We ran LDA on Ba2CaSe3 (P-3m1) (on the lattice of Ba2CaTe3) and found that its theoretical band gap is 1.91 eV.
When ScLu3S3O4 (Amm2) is calculated with optB86b-vdW, the hole mass (harmonic mean over directions) is 0.794 m_e.
We ran PBEsol on SrBa2Cl6 (P-62m) (+3% [1-100]/[0001] shear strain) and found that its theoretical band gap is 4.20 eV.
When Al2Cu2SeSTe2 (C2) is calculated with HSE06, the theoretical band gap is 1.80 eV.